DFT results

single tin adatom at an A-type step, with its square microfacet, on Pt(111) by r2SCAN+rVV10 (remark: this method missed its lab check on barriers; the slab's magnetism may be an artefact) => hop barrier on the terrace at the top of the step 0.201 eV, diffusion barrier for hopping along the lower step edge 0.471 eV, step-descent barrier by hopping, from the upper step edge 0.366 eV, ES barrier for descent by hopping, E_saddle(step) − E_saddle(terrace) 0.233 eV, push-out barrier for step descent, from the upper edge 0.582 eV, Ehrlich–Schwöbel barrier via atomic exchange (saddle-point energy at the step minus that on the terrace) 0.449 eV
Cu adatom at a close-packed Au(100) step by r2SCAN+rVV10 (remark: this method missed its lab check on barriers) => hop barrier on the terrace at the top of the step 0.855 eV, diffusion barrier for hopping along the lower step edge 0.563 eV, step-descent barrier by hopping, from the upper step edge 1.039 eV, ES barrier for descent by hopping, E_saddle(step) − E_saddle(terrace) 0.180 eV, push-out barrier for step descent, from the upper edge 0.441 eV, Ehrlich–Schwöbel barrier via atomic exchange (saddle-point energy at the step minus that on the terrace) -0.417 eV